Calculated properties

Q: What does HSE12 give for L12 Ni3Sn?
A: The lowest optical-branch frequency at the BZ center (negative for an imaginary mode) is 143.7 cm^-1.